DFT results

Th2Pd (I4/mcm) by MACE-MPA-0 (machine-learned potential) -> lowest optical phonon at the zone centre (negative if imaginary) 56.95 cm⁻¹
MgPb$_3$O$_4$ (I4mm, no. 107) by rev-vdW-DF2 -> lattice constant a 5.693 Å, density 7.565 g/cm³, mean distance to the nearest neighbour 2.135 Å, shortest distance from Pb to its first shell of neighbours 2.340 Å, longest distance from Pb to its first shell of neighbours 2.347 Å
Hg$_2$SeTe (P3m1, no. 156), +2.4% strain along [11-20], no Poisson relaxation by DFT-PBEsol -> energy relative to the unstrained cell 3.362 meV/atom, uniaxial stress, positive in tension 1.454 GPa
SiSn (P3m1, no. 156), +3% equibiaxial strain in (0001) by DFT-PBEsol -> density of states within about 0.2 eV of the Fermi level 0.134 states/eV per atom
TaMo3S8 (P-6m2), -1.5% biaxial strain in the (0001) plane by GFN1-xTB (tight binding) (remark: doubtful: it relaxed to a cell whose proportions differ from the given one's by over 8%) -> density of states within about 0.4 eV of the Fermi level 0.211 states/eV per atom, energy relative to the unstrained cell 4.717 meV/atom, mean in-plane stress, positive in tension -3.013 GPa
SnGe (P63mc), +2.4% biaxial strain in the (11-20) plane by SCAN -> energy relative to the unstrained cell 12.08 meV/atom, mean in-plane stress, positive in tension 2.702 GPa
Ca$_2$LaCP (P4mm, no. 99), P = 4 GPa by DFT-PBEsol -> volume 21.8 Å³ per atom
WMoO$_6$ (Imma, no. 74) by PET-OMAD-S (machine-learned potential) -> volume 14.0 Å³ per atom
Ta$_2$Nb$_4$AsP$_5$ (Cm, no. 8) by vdW-DF-cx -> computed band gap 0.00 eV
NaBSe$_2$ (Cm, no. 8), P = 5 GPa by DFT-PBEsol -> density of states within about 0.2 eV of the Fermi level 0.365 states/eV per atom, mean Fermi velocity 3.081 10⁵ m/s
HZO (HfZrO$_4$) (Cmmm, no. 65) by GW (G0W0@PBEsol) -> computed band gap 5.25 eV
GeF4 (I4/mmm), at 2 GPa by r2SCAN+D3(BJ) (remark: doubtful) -> computed band gap 4.74 eV